DFT results

Formula & Symmetry & System & Functional & Result \\
\hline
WCo₂Zn & Fm-3m, cubic & - & r2SCAN & modulus of elasticity in shear 110 GPa; tensile modulus 286 GPa \\
BaLaScOsSiO₃ & P4/nmm, tetragonal & - & r2SCAN & mean atomic volume 17 Å3/atom \\
Ti₃HCl₅ & Cm, monoclinic & - & rev-vdW-DF2 & E_form -1.4 eV per atom \\
Na₂BiS₂ & P-1, triclinic & - & r2SCAN+rVV10 & bulk modulus B 24 GPa \\
KLaCuH₅ & Ama2, orthorhombic & - & the study of doping limits (r2SCAN, against HSE06's band edges) & depth of the n-type pinning level below the bottom of the conduction band 0.49 eV \\
LiBaPdAlS4 & I-4 & - & HSE06 & E_form -1.4 eV per atom \\
LaYB₂O₆ & P-1, triclinic & - & r2SCAN & E_form -3.3 eV per atom \\
Rb₂CuVTe₄ & Fddd, orthorhombic & - & r2SCAN & ε_elec from r2SCAN 7.16 \\
cesium monosilicide & P4₂/nmc, tetragonal & (110)-oriented surface & r2SCAN+rVV10 & electron affinity χ from a semilocal functional 0.38 eV; semi-local DFT ionization potential (IP) 2.25 eV \\
La3BN & Pnma & - & r2SCAN & modulus of elasticity in shear 25 GPa; tensile modulus 66 GPa \\
KCaSF & Pnma & (001) surface & r2SCAN & surface energy per unit area 0.3 J m-2 \\
LiSc₃Zn₄ & Im-3m, cubic & - & r2SCAN & bulk modulus B 72 GPa \\